Computed values

According to HSE06 hybrid DFT, orthorhombic CuLa4LiO8(131) surface [Cmmm] (terminated by a half layer of O over 2 La, from the bulk band edges) has an electron affinity (EA) of 3.81 eV. At the HSE06 hybrid DFT level, the (11-20) surface of NaTb(SO4)2·H2O [P3121] (ending in 2 O (out of 3 O) over O2H2 and NaS2O4, from the bulk band edges) (remark: 4f levels left out) shows an electron affinity (EA) of 0.98 eV. According to r2SCAN meta-GGA, tetragonal TiSr3O5(112) surface [I4/mcm] (terminated by a half layer of Sr4O2 over 2 O, from the bulk band edges) has an electron affinity (EA) of -0.55 eV. According to HSE06 hybrid DFT, rock-salt BaO(210) surface (terminated by BaO over BaO, from the bulk band edges) has an electron affinity (EA) of 0.39 eV. Experimentally, BaO (Fm-3m) has an electron affinity of 1 eV (single crystal, approximate value, optical). According to r2SCAN meta-GGA, wurtzite-stannite ZnCu2SiS4(110) surface (terminated by ZnS over CuS, from the bulk band edges) has an electron affinity (EA) of 3.20 eV. According to r2SCAN meta-GGA, rhombohedral Zr7Ba2O16(10-11) surface [R-3] (terminated by Zr over O, from the bulk band edges) has an electron affinity (EA) of 0.64 eV. At the HSE06 hybrid DFT level, alpha-HIO3(001) surface (terminated by O over O, from the bulk band edges) shows an electron affinity (EA) of 5.31 eV. At the r2SCAN meta-GGA level, clinopyroxene ZnCaGe2O6(110) surface (terminated by O over ZnO, from the bulk band edges) shows an electron affinity (EA) of 4.32 eV. According to HSE06 hybrid DFT, the (01-12) surface of NaMn(CN)3 [R-3] (ending in N over NaC, from the bulk band edges) has an electron affinity (EA) of 4.49 eV. According to r2SCAN meta-GGA, orthorhombic MgSrGe(101) surface [Pnma] (terminated by SrGe over Sr, from the bulk band edges) has an electron affinity (EA) of 2.23 eV. According to HSE06 hybrid DFT, hexagonal Mo3WSe8(0001) surface [P-6m2] (terminated by Se over Mo, Se, Se, Mo, Se, Se and W, from the bulk band edges) has an electron affinity (EA) of 3.94 eV. At the HSE06 hybrid DFT level, the (01-12) surface of GaRhF6 [R-3] (ending in F over 2 F, from the bulk band edges) shows an electron affinity (EA) of 6.35 eV. According to r2SCAN+U, monoclinic V2Ni2O7(010) surface [P2_1/c] (terminated by O (out of Ni2O5) over V, O, Ni2O4 (out of Ni2O5) and O, from the bulk band edges) has an electron affinity (EA) of 5.39 eV. According to r2SCAN+rVV10, the (001) surface of CuIn3P2Te2 [P-4m2] (ending in half a plane of Cu over Te, from the bulk band edges) has an electron affinity (EA) of 4.39 eV. At the r2SCAN meta-GGA level, minrecordite CaZnC2O6(0001) surface (terminated by a half layer of Zn over CO3, from the bulk band edges) shows an electron affinity (EA) of 1.79 eV. At the HSE06 hybrid DFT level, triclinic Yb2(C2O4)(HPO3)2·4H2O(010) surface [P-1] (terminated by H over O, O, H, H and P, from the bulk band edges) shows an electron affinity (EA) of 3.63 eV.